| crystal | symmetry | system | functional | remark | result |
|---|---|---|---|---|---|
| amorphous Ga₂O₃ | - | Ga atom (bonded to 5 O at 1.88 to 2.00 Å), pristine, quenched model 4 | DFT (r2SCAN) | such values missed their lab check; a learned potential made the glass | ⁷¹Ga QCC (C_Q) 17.1 MHz; quadrupole asymmetry parameter η 0.44 |
| Ge-site P-doped Si₃Ge (P-4m2, P/(P+Ge) = 3.12%, N_P = 3.8×10²⁰ cm⁻³) | - | periodically doped ordered alloy, neutral impurities, r2SCAN cell parameters from before doping, excluding SOC | LAK on r2SCAN geometries | the same calculation in HSE06 missed its lab check | computed ΔEg (undoped host, same electron density, jellium background) 0.003 eV |
| β-Ga₂O₃ (C2/m) containing Ta_Ga defects at 9.5×10²⁰ cm⁻³ (2.5% of all Ga sites) | - | charge-neutral periodic doping, site bonded to 6 oxygen atoms, cell fixed to the undoped r2SCAN lattice, no spin-orbit interaction | LAK on r2SCAN geometries | not checked against measurements | mean energy of the lowest majority-spin Ta d level in the conduction band (above the valence band edge) 3.33 eV; bottom of the lowest majority-spin Ta d level in the conduction band (above the valence band edge) 3.21 eV; top of the lowest majority-spin Ta d level in the conduction band (above the valence band edge) 3.44 eV; lowest majority-spin Ta d-level occupancy in the CB 100 %; share on Ta of the lowest majority-spin Ta d level in the conduction band 76 % |
| clean (0001) surface of ruthenium | - | reaction HfCp(NMe2)3 → C11H22HfN3* + H* (by C-H scission; HfCp(NMe2)3 = (cyclopentadienyl)tris(dimethylamido)hafnium) at a full inhibitor layer of HCOOH (bound by HCOOH → CHO2* + ½ H2; 7.6 per nm²), less one molecule per cell,, 1.57 nm² supercell | r2SCAN+rVV10 | not checked against measurements; an unconfirmed saddle; the inhibitors move aside, over an unknown barrier | ΔETS (vs. separated reactants) -0.08 eV; ΔE‡ (from the adsorbed state) 1.01 eV; ΔE‡ shift of the TS level by the inhibitor (inhibited − uninhibited, best site on each) 2.97 eV |
| gas-phase ion-pair dissociation e⁻ + SiClI₃ → SiClI₂⁺ + I⁻ + e⁻ | - | - | PBE0-D3(BJ)//ωB97X-D3(BJ) | not checked against measurements | thermodynamic threshold (T = 0 K) 7.37 eV |
| zinc-blende Si₀.₅Ge₀.₅ | No. 216 | (P_Ge–Hᵢ) defect complex, an ordered alloy, charge 0, C3v symmetry, local vibrational mode: the 3rd highest of 4, 2-fold degenerate | PBEsol at r2SCAN's lattice | - | vibrational wavenumber in the harmonic approximation using a cell with 64 sites and a single k point 430 cm^-1 |
| reaction AsFCl₂(g) + e⁻ → AsFCl(g) + Cl⁻(g) | - | - | CCSD(T)//ωB97X-D3(BJ) | not checked against measurements | thermodynamic threshold (T = 0 K) -0.23 eV |
| rhombohedral ZnInGaO₄ | No. 160 | Sr_In | DFT (r2SCAN) | - | number of unpaired electrons per defect of charge 0 1; number of unpaired electrons per defect of charge -1 0.0 |
| Nb5GaSn2 | I4/mcm | r2SCAN structure | r2SCAN + Boltzmann transport with a constant mean free path | this method missed its lab check; the bands' parts of the mean Hall coefficient nearly cancel, so unequal scattering could change even its sign | low-field Hall coefficient R0 for H ∥ a at T = 295 K 0.388 ×10⁻¹⁰ m³/C; ordinary weak-field Hall coefficient at 295 K with the field along the c axis (negative for electron-like carriers) -5.53 ×10⁻¹⁰ m³/C; direction-averaged ordinary low-field Hall coefficient RH at 295 K (negative for electrons) -1.58 ×10⁻¹⁰ m³/C |
| gas-phase ion-pair dissociation e⁻ + SF₃Cl → SF₃⁺ + Cl⁻ + e⁻ | - | - | r2SCAN-D4//ωB97X-D3(BJ) | not checked against measurements | thermodynamic threshold (T = 0 K) 7.31 eV |
| decomposition of chemisorbed or physisorbed SiCl₃N(CH₃)₂ to surface-bound SiCl₂N(CH₃)₂ and Cl on Co/Si-terminated CoSi(100) | - | - | harmonic transition-state theory on optB88-vdW//rev-vdW-DF2 | the same calculation in rev-vdW-DF2 missed its lab check on barriers; DFT didn't follow the whole path | base-10 logarithm of the per-site reverse rate constant in s⁻¹ at 300 °C and unit coverages -1.6; base-10 logarithm of the reactive sticking coefficient at 300 °C -0.2 |
| nitrogen incorporated in place of oxygen in an amorphous In-Zn-O network (In-to-Zn ratio of 2 to 1) | - | O site with O–In bonds of 2.05, 2.11 and 2.13 Å before defect formation, εF at the CBM, μ = ½E(N₂) and ½E(O₂) | DD-PBE0 | a learned potential made the glass; not checked against measurements, and a related check on crystals missed; one site in one model | energy of formation for charge state +1 5.42 eV; energy of formation for charge state -1 3.86 eV |
| solution-phase equilibrium [Ni(OH)(H₂O)₅]⁺ ⇄ [Ni(OH)₂(H₂O)₄] + H⁺ (solvent: water) | - | - | ωB97M-V/SMD//B3LYP-D4 with no outer waters and a literature proton hydration energy | this method missed its lab check; the method's mean absolute error on like measurements is 4.1 log units | pKa (25 °C) 13.4; standard molar Gibbs energy of reaction at 25 °C 76.7 kJ mol⁻¹ |
| bare Cu(111) | - | isopropoxodimethylaluminium adsorbed on a full inhibitor layer of acetic acid (bound by AcOH → C2H3O2* + ½ H2; 6.7 per nm²), less one molecule per cell,, 1.48 nm² cell | transition-state theory on optB88-vdW//r2SCAN+rVV10 | not checked against measurements; with estimated vibrations | Arrhenius activation energy for molecular desorption (250 °C) 1.22 eV; log10 of the rate coefficient for molecular desorption in s⁻¹ at 150 °C 4.3; log10 of the rate coefficient for molecular desorption in s⁻¹ at 250 °C 7.1; log10 of the rate coefficient for molecular desorption in s⁻¹ at 350 °C 9.0 |
| tetragonal MoSi₂ | No. 139 | unsupported 0.78-nm-thick nanosheet with (001) faces, made, atomic layers: 6, termination: Si on Mo (both surfaces), as-cut outer layer spacing: 1.29 Å, adsorbate: H (ordered, top surface), coverage: 9.7 atoms/nm² | RPBE on rescaled r2SCAN geometries | - | Fermi-level DOS normalized per conductor atom 0.789 states/(eV atom) |
| beta-Si₃N₄ | - | (Al_Si–Si_N) defect complex, C1-symmetric defect with net charge +2 | HSE06 at r2SCAN's lattice | - | ⟨d(Al–N)⟩ over 2 N neighbors of the defect Al 1.801 angstrom |